Al(CH3CH(CH2)CH3) adsorbed on Al-terminated RuAl(100) by rev-vdW-DF2 → shortest bond from adsorbate Al to surface Al 2.65 Å, shortest bond from adsorbate Al to surface Ru 3.12 Å, shortest bond from adsorbate C to surface Al 2.37 Å, Al-C bond length within the adsorbate 2.15 Å, longest C-C bond length within the adsorbate 1.54 Å
Al(N(CH3)2)2(MeCp) adsorbed on Al/Sc-terminated Al3Sc(111) by rev-vdW-DF2 → shortest bond from adsorbate Al to surface Al 2.67 Å, shortest bond from adsorbate Al to surface Sc 3.00 Å, shortest bond from adsorbate N to surface Al 2.10 Å, shortest bond from adsorbate N to surface Sc 2.42 Å, longest C-C bond length within the adsorbate 1.49 Å, Al-C bond length within the adsorbate 2.08 Å
atomic Al adsorbed on Al-terminated θ-CuAl2(001) precovered with 2.7 dmap per nm², 1.83 nm² cell, dmap: 1-dimethylamino-2-propoxide by rev-vdW-DF2 (remark: the surface itself rearranges; the search may have missed a lower arrangement of the layer) → shortest bond from adsorbate Al to surface Al 2.51 Å, shortest bond from adsorbate Al to surface Cu 2.81 Å